r²SCAN gives Ti₇Bi₂ (P-62m, hexagonal) a reflectivity for light of wavelength 450 nm of 50 %, a reflectivity for light of wavelength 550 nm of 53 %, a reflectivity for light of wavelength 633 nm of 56 % and a reflectivity for light of wavelength 650 nm of 56 %.
r2SCAN+rVV10 predicts that CsRbP₃ (Fmmm, orthorhombic) has an average atomic basin volume of cesium from Bader analysis of 41.0 Å3, an average atomic basin volume of rubidium from Bader analysis of 28.3 Å3 and an average atomic basin volume of phosphorus from Bader analysis of 31.4 Å3.